First-principles data

Crystal	Space group	Theory	Result
Ag2 Ge1 S3 Se1 Sr1	No. 1	r2SCAN	C44 19.5 GPa; C55 18.2 GPa; C66 16.6 GPa; C14 -6.0 GPa; C15 6.9 GPa; C16 -5.4 GPa
C10H10AuClN2S2	No. 15	r²SCAN+SOC	valence-band spin-splitting energy 0.00 meV; valence-band linear Rashba/Dresselhaus spin-splitting coefficient 0.00 eV Å; SOC-induced conduction-band spin splitting 0.00 meV; spin-splitting coefficient α for conduction electrons 0.00 eV Å
Ge1 Ni1 Y1	No. 44	r2SCAN	formation enthalpy -0.82 eV atom⁻¹
C1 O8 Rb3 V1	No. 8	r2SCAN	2p orbital population per O atom (occupied states) 4.6; centroid of the occupied O 2p PDOS (E_VBM = 0) -3.49 eV
Ba4 Ca1 H10	No. 166	r²SCAN shifted to the HSE06 gap	long-wavelength refractive index 1.83; ε_inf 3.34; n(589 nm) 1.90; double refraction at long wavelengths 0.005; birefringence (λ = 589 nm) 0.006; direct absorption onset at α = 1 μm⁻¹ 3.17 eV
Cs1 Lu1 Mg1 Se3	No. 63	r²SCAN+rVV10	electric field gradient Vzz at Cs 6.32 ×10²¹ V/m²; Cs-site field-gradient asymmetry parameter 0.01; unsigned quadrupole coupling constant (QCC) of Cs 0.525 MHz; frequency of the uppermost Cs NQR line 0.112 MHz; electric field gradient Vzz at Lu 9.68 ×10²¹ V/m²; Lu-site field-gradient asymmetry parameter 0.41
La1 O7 Si2 Ti1	No. 5	r²SCAN+U	avg. Bader charge (La) 2.23 e; avg. Bader charge (Ti) 2.13 e; avg. Bader charge (Si) 3.32 e; avg. Bader charge (O) -1.57 e
tetragonal rutile VO2	-	r²SCAN+U	average Bader volume of V 6.8 Å³; average Bader volume of O 11.3 Å³
Cu1 La4 O7	No. 12	r2SCAN	5d orbital population per La atom (occupied states) 1.2; centroid of the occupied La 5d PDOS (E_VBM = 0) -2.93 eV; 4f orbital population per La atom (occupied states) 0.2; centroid of the occupied La 4f PDOS (E_VBM = 0) -2.02 eV; 3d orbital population per Cu atom (occupied states) 9.3; centroid of the occupied Cu 3d PDOS (E_VBM = 0) -2.81 eV
Hf1 In1 Zn2	No. 123	r2SCAN	mean atomic volume 17.7 Å3/atom
Pt3 W1	No. 59	r2SCAN	C44 130 GPa; C55 91.6 GPa; C66 69.8 GPa
Ag6 Ca2 Pd1	No. 12	r2SCAN	spectral width of the hyperbolic regime 0.00 eV; mean interband ε″ (800–2500 nm) 36
Co1 Fe1 Hf1	No. 74	r2SCAN	spectral width of the hyperbolic regime 0.00 eV; mean interband ε″ (800–2500 nm) 38
Ni8Ge2Si	C2/m	r2SCAN	bare Drude plasma energy 4.25 eV; smallest principal value of unscreened ħω_p 3.83 eV; energy of the lowest-lying plasmon 18.70 eV; LSPR quality factor −ε′/ε″ (λ = 633 nm) 0.38; fraction of incident sunlight absorbed by an opaque specimen 39 %; T_lum (film thickness 10 nm) 31 %
S4 Sb2 Yb1	No. 62	r2SCAN	magnetic moment 0.00 μB per atom
In2 O5 V1	No. 33	r²SCAN+U	K/μ 2.26; speed of sound (longitudinal) 6.78 km s⁻¹; transverse acoustic velocity 3.57 km s⁻¹; mean sound speed 4.00 km s⁻¹; ΘD 524 K; amorphous limit of the lattice thermal conductivity 1.5 W/(m K)